amorphous In-Ga-Zn oxide (In:Ga:Zn = 2:1:3), Zn atom (bonded to 4 O; 3.67 Å from the defect) at an O vacancy with one H 3.7 Å away (charge +1; as H on metal; the missing O was bonded to 3 In and 2 Zn; the metals nearest to the vacant site are Zn at 2.2 Å, In at 2.2 Å, In at 2.3 Å, In at 2.5 Å and Zn at 2.5 Å) | DFT (r2SCAN) (remark: not checked against measurements; a learned potential made the glass; without the cell's charged background, about 0.2 eV higher per unit of positive charge; with the core hole its sign may differ) | Zn 1s binding energy shift in the initial-state approximation, relative to the Zn mean in the pristine film: 0.24 eV | defect-induced initial-state shift in the Zn 1s binding energy of the same atom: 0.13 eV
non-crystalline In-Zn oxide of metal composition In:Zn = 1:2, Zn atom (neighbours O at 1.88, 1.92, 2.03 and 2.06 Å; nearest metal Zn at 2.82 Å; 2.57 Å from the defect) at interstitial H (charge +1; as a hydroxyl; nearest metals Zn at 2.3 Å, Zn at 2.4 Å, In at 2.5 Å, Zn at 2.5 Å and Zn at 2.6 Å) | DFT (r2SCAN) (remark: not checked against measurements; a learned potential made the glass; without the cell's charged background, about 0.2 eV higher per unit of positive charge; with the core hole its sign may differ) | Zn 1s binding energy shift in the initial-state approximation, relative to the Zn mean in the pristine film: 0.25 eV | defect-induced initial-state shift in the Zn 1s binding energy of the same atom: 0.33 eV
non-crystalline Ga-Zn oxide of metal composition Ga:Zn = 2:1, Zn atom (with a share of the trapped electrons; neighbours O at 1.91, 2.00 and 2.35 Å; nearest metal Zn at 2.31 Å; 2.58 Å from the defect) at interstitial H (charge -1; as a hydroxyl; nearest metals Ga at 2.5 Å, Zn at 2.5 Å, Zn at 2.5 Å, Zn at 2.6 Å and Ga at 2.7 Å) | DFT (r2SCAN) (remark: not checked against measurements; a learned potential made the glass; metals trap two of the electrons; includes a lasting rearrangement of the glass; without the cell's charged background, about 0.2 eV higher per unit of positive charge; with the core hole its sign may differ) | Zn 1s binding energy shift in the initial-state approximation, relative to the Zn mean in the pristine film: 0.13 eV | defect-induced initial-state shift in the Zn 1s binding energy of the same atom: 0.18 eV
amorphous Ga-Zn oxide (Ga:Zn = 1:2), Zn atom (bonded to 3 O; to 4 O without the defect; 2.52 Å from the defect) at an O vacancy (charge +2; the missing O was bonded to 1 Ga and 3 Zn; nearest metals Zn at 2.1 Å, Zn at 2.3 Å, Zn at 2.5 Å, Ga at 3.1 Å and Zn at 3.3 Å) | DFT (r2SCAN) (remark: not checked against measurements; a learned potential made the glass; includes a lasting rearrangement of the glass; without the cell's charged background, about 0.2 eV higher per unit of positive charge; with the core hole its sign may differ) | Zn 1s binding energy shift in the initial-state approximation, relative to the Zn mean in the pristine film: 0.72 eV | defect-induced initial-state shift in the Zn 1s binding energy of the same atom: 0.84 eV
amorphous InGaZnO₄, Zn atom (bonded to 5 O; to 4 O without the defect; 3.17 Å from the defect) at an O vacancy holding one H (charge -1; as H on metal; the missing O was bonded to 2 Ga and 1 Zn; nearest metals Ga at 1.4 Å, Zn at 1.9 Å, Ga at 2.3 Å, Ga at 3.0 Å and Zn at 3.4 Å) | DFT (r2SCAN) (remark: not checked against measurements; a learned potential made the glass; it may ionize in a larger cell; metals trap two of the electrons, and in HSE06 such forms are almost never as stable as charge +1; without the cell's charged background, about 0.2 eV higher per unit of positive charge; with the core hole its sign may differ) | Zn 1s binding energy shift in the initial-state approximation, relative to the Zn mean in the pristine film: -0.41 eV | defect-induced initial-state shift in the Zn 1s binding energy of the same atom: -0.03 eV
non-crystalline In-Zn oxide of metal composition In:Zn = 1:5, Zn atom (bonded to 4 O; to 5 O without the defect; 2.22 Å from the defect) at an O vacancy (charge +2; the missing O was bonded to 1 In and 3 Zn; nearest metals Zn at 2.0 Å, Zn at 2.2 Å, Zn at 2.5 Å, In at 2.6 Å and In at 3.3 Å) | DFT (r2SCAN) (remark: not checked against measurements; a learned potential made the glass; without the cell's charged background, about 0.2 eV higher per unit of positive charge; with the core hole its sign may differ) | Zn 1s binding energy shift in the initial-state approximation, relative to the Zn mean in the pristine film: 0.68 eV | defect-induced initial-state shift in the Zn 1s binding energy of the same atom: 0.96 eV
amorphous In-Ga-Zn oxide (In:Ga:Zn = 10:1:1), Zn atom (bonded to 4 O; 3.82 Å from the defect) at an O vacancy (charge 0; the missing O was bonded to 3 In and 1 Ga; nearest metals Ga at 1.5 Å, In at 2.2 Å, In at 2.2 Å, In at 2.8 Å and In at 3.6 Å) | DFT (r2SCAN) (remark: not checked against measurements; a learned potential made the glass; the structure isn't a minimum in HSE06; includes a lasting rearrangement of the glass; with the core hole its sign may differ) | Zn 1s binding energy shift in the initial-state approximation, relative to the Zn mean in the pristine film: 0.15 eV | defect-induced initial-state shift in the Zn 1s binding energy of the same atom: -0.19 eV
amorphous In-Zn oxide (In:Zn = 2:1), Zn atom (bonded to 4 O and 1 H; to 5 O without the defect; 2.15 Å from the defect) at an O vacancy holding one H (charge -1; as H on metal; the missing O was bonded to 2 In and 2 Zn; nearest metals Zn at 1.8 Å, In at 1.8 Å, Zn at 2.3 Å, In at 2.3 Å and Zn at 3.3 Å) | DFT (r2SCAN) (remark: not checked against measurements; a learned potential made the glass; the structure isn't a minimum in HSE06; it may ionize in a larger cell; metals trap two of the electrons, and in HSE06 such forms are almost never as stable as charge +1; without the cell's charged background, about 0.2 eV higher per unit of positive charge; with the core hole its sign may differ) | Zn 1s binding energy shift in the initial-state approximation, relative to the Zn mean in the pristine film: -0.04 eV | defect-induced initial-state shift in the Zn 1s binding energy of the same atom: 0.42 eV
amorphous oxide with a metal composition of In:Ga:Zn = 1:1:2, Zn atom (bonded to 4 O; 2.78 Å from the defect) at an O vacancy with one H 2.2 Å away (charge -1; as H on metal; the missing O was bonded to 2 Ga and 1 Zn; the metals nearest to the vacant site are Ga at 1.6 Å, Zn at 1.7 Å, Ga at 2.7 Å, Zn at 3.1 Å and Zn at 3.2 Å) | DFT (r2SCAN) (remark: not checked against measurements; a learned potential made the glass; metals trap two of the electrons, and in HSE06 such forms are almost never as stable as charge +1; includes a lasting rearrangement of the glass; without the cell's charged background, about 0.2 eV higher per unit of positive charge; with the core hole its sign may differ) | Zn 1s binding energy shift in the initial-state approximation, relative to the Zn mean in the pristine film: -0.42 eV | defect-induced initial-state shift in the Zn 1s binding energy of the same atom: -0.21 eV
non-crystalline Ga-Zn oxide of metal composition Ga:Zn = 1:5, Zn atom (bonded to 4 O; 3.98 Å from the defect) at an O vacancy (charge +2; the missing O was bonded to 1 Ga and 2 Zn; nearest metals Zn at 2.2 Å, Zn at 2.3 Å, Ga at 2.7 Å, Ga at 3.1 Å and Zn at 3.3 Å) | DFT (r2SCAN) (remark: not checked against measurements; a learned potential made the glass; includes a lasting rearrangement of the glass; without the cell's charged background, about 0.2 eV higher per unit of positive charge; with the core hole its sign may differ) | Zn 1s binding energy shift in the initial-state approximation, relative to the Zn mean in the pristine film: 0.01 eV | defect-induced initial-state shift in the Zn 1s binding energy of the same atom: 0.11 eV
amorphous In-Ga-Zn oxide (In:Ga:Zn = 1:3:2), Zn atom (bonded to 4 O; 2.67 Å from the defect) at interstitial H (charge -1; as H on metal; nearest metals Zn at 1.6 Å, Ga at 1.9 Å, Ga at 2.7 Å, Zn at 2.7 Å and Zn at 3.6 Å) | DFT (r2SCAN) (remark: not checked against measurements; a learned potential made the glass; usually not the lowest form at this charge; without the cell's charged background, about 0.2 eV higher per unit of positive charge; with the core hole its sign may differ) | Zn 1s binding energy shift in the initial-state approximation, relative to the Zn mean in the pristine film: -0.25 eV | defect-induced initial-state shift in the Zn 1s binding energy of the same atom: -0.17 eV
amorphous In-Zn oxide (In:Zn = 1:3), Zn atom (bonded to 4 O; 3.92 Å from the defect) at an O vacancy with one H 3.2 Å away (charge -1; as H on metal; the missing O was bonded to 4 Zn; the metals nearest to the vacant site are Zn at 1.5 Å, Zn at 1.6 Å, Zn at 2.0 Å, Zn at 2.7 Å and Zn at 3.2 Å) | DFT (r2SCAN) (remark: not checked against measurements; a learned potential made the glass; it may ionize in a larger cell; metals trap two of the electrons, and in HSE06 such forms are almost never as stable as charge +1; without the cell's charged background, about 0.2 eV higher per unit of positive charge; with the core hole its sign may differ) | Zn 1s binding energy shift in the initial-state approximation, relative to the Zn mean in the pristine film: -0.01 eV | defect-induced initial-state shift in the Zn 1s binding energy of the same atom: -0.16 eV
amorphous In-Ga-Zn oxide (In:Ga:Zn = 1:3:6), Zn atom (bonded to 4 O; to 3 O without the defect; 2.73 Å from the defect) at interstitial H (charge -1; as a hydroxyl; nearest metals Ga at 2.3 Å, Zn at 2.3 Å, Zn at 2.6 Å, Zn at 2.7 Å and Zn at 2.8 Å) | DFT (r2SCAN) (remark: not checked against measurements; a learned potential made the glass; metals trap two of the electrons, and in HSE06 such forms are almost never as stable as charge +1; without the cell's charged background, about 0.2 eV higher per unit of positive charge; with the core hole its sign may differ) | Zn 1s binding energy shift in the initial-state approximation, relative to the Zn mean in the pristine film: -0.17 eV | defect-induced initial-state shift in the Zn 1s binding energy of the same atom: -1.00 eV
non-crystalline Ga-Zn oxide of metal composition Ga:Zn = 1:1, Zn atom (neighbours O at 1.92, 2.03 and 2.07 Å; H at 1.60 Å; nearest metal Zn at 2.56 Å; 1.6 Å from the defect) at interstitial H (charge -1; as H on metal; nearest metals Zn at 1.6 Å, Zn at 1.8 Å, Ga at 2.9 Å, Zn at 3.2 Å and Zn at 3.3 Å) | DFT (r2SCAN) (remark: not checked against measurements; a learned potential made the glass; usually not the lowest form at this charge; without the cell's charged background, about 0.2 eV higher per unit of positive charge; with the core hole its sign may differ) | Zn 1s binding energy shift in the initial-state approximation, relative to the Zn mean in the pristine film: 0.37 eV | defect-induced initial-state shift in the Zn 1s binding energy of the same atom: -0.02 eV
amorphous oxide with a metal composition of In:Ga:Zn = 2:1:2, Zn atom (bonded to 3 O and 1 H; to 4 O without the defect; 1.77 Å from the defect) at an O vacancy holding one H (charge +1; as H on metal; the missing O was bonded to 1 In, 1 Ga and 1 Zn; nearest metals Ga at 1.9 Å, Zn at 2.2 Å, Zn at 2.7 Å, In at 3.0 Å and Ga at 3.7 Å) | DFT (r2SCAN) (remark: not checked against measurements; a learned potential made the glass; without the cell's charged background, about 0.2 eV higher per unit of positive charge; with the core hole its sign may differ) | Zn 1s binding energy shift in the initial-state approximation, relative to the Zn mean in the pristine film: 0.62 eV | defect-induced initial-state shift in the Zn 1s binding energy of the same atom: 0.56 eV
amorphous oxide with a metal composition of In:Ga:Zn = 5:1:6, Zn atom (bonded to 4 O; 2.24 Å from the defect) at an O vacancy (charge +2; the missing O was bonded to 1 In, 1 Ga and 2 Zn; nearest metals Zn at 1.9 Å, Zn at 2.2 Å, Ga at 2.4 Å, In at 2.6 Å and Zn at 3.1 Å) | DFT (r2SCAN) (remark: not checked against measurements; a learned potential made the glass; without the cell's charged background, about 0.2 eV higher per unit of positive charge; with the core hole its sign may differ) | Zn 1s binding energy shift in the initial-state approximation, relative to the Zn mean in the pristine film: 0.53 eV | defect-induced initial-state shift in the Zn 1s binding energy of the same atom: 0.27 eV
amorphous oxide with a metal composition of In:Ga:Zn = 1:2:1, Zn atom (bonded to 4 O; 3.52 Å from the defect) at an O vacancy (charge 0; the missing O was bonded to 2 Ga and 2 Zn; nearest metals Ga at 1.3 Å, Zn at 1.8 Å, Zn at 2.0 Å, Ga at 2.4 Å and Ga at 3.2 Å) | DFT (r2SCAN) (remark: not checked against measurements; a learned potential made the glass; includes a lasting rearrangement of the glass; with the core hole its sign may differ) | Zn 1s binding energy shift in the initial-state approximation, relative to the Zn mean in the pristine film: 0.02 eV | defect-induced initial-state shift in the Zn 1s binding energy of the same atom: 0.01 eV
amorphous oxide with a metal composition of In:Ga:Zn = 4:1:1, Zn atom (bonded to 5 O; to 4 O without the defect; 3.02 Å from the defect) at an O vacancy holding two H (charge +2; as one H on metal and a hydroxyl; the missing O was bonded to 3 In and 1 Zn; nearest metals In at 2.1 Å, In at 2.3 Å, Zn at 2.3 Å, In at 2.6 Å and Ga at 3.3 Å) | DFT (r2SCAN) (remark: not checked against measurements; a learned potential made the glass; without the cell's charged background, about 0.2 eV higher per unit of positive charge; with the core hole its sign may differ) | Zn 1s binding energy shift in the initial-state approximation, relative to the Zn mean in the pristine film: 0.36 eV | defect-induced initial-state shift in the Zn 1s binding energy of the same atom: 0.07 eV
amorphous oxide with a metal composition of In:Ga:Zn = 3:1:1, Zn atom (bonded to 4 O; to 5 O without the defect; 2.59 Å from the defect) at an O vacancy (charge 0; the missing O was bonded to 2 In, 1 Ga and 1 Zn; nearest metals Ga at 1.4 Å, In at 2.0 Å, In at 2.2 Å, Zn at 2.6 Å and Ga at 3.2 Å) | DFT (r2SCAN) (remark: not checked against measurements; a learned potential made the glass; it may ionize in a larger cell; with the core hole its sign may differ) | Zn 1s binding energy shift in the initial-state approximation, relative to the Zn mean in the pristine film: 0.49 eV | defect-induced initial-state shift in the Zn 1s binding energy of the same atom: 0.20 eV